First-principles data

Ruddlesden–Popper Sr3V2O7
functional: LAK
magnetization M: 0.17 μ_B/atom